According to PBEsol, ordered Hf0.5Zr0.5O2 (P21, no. 4) has a shortest interatomic distance involving Zr of 2.046 angstrom.
At the PBEsol level, monoclinic ZrO2 (P21/c) shows a shortest interatomic distance involving Zr of 2.050 angstrom.
At the PBEsol level, HfZrS4 (P21/c) shows a shortest interatomic distance involving Zr of 2.513 angstrom.
At the LDA level, NaLaZr2O6 (Cm) shows a shortest interatomic distance involving Zr of 2.008 angstrom.
At the PBEsol level, ordered Hf0.5Zr0.5Se2 (P21/c, no. 14) shows a shortest interatomic distance involving Zr of 2.632 angstrom.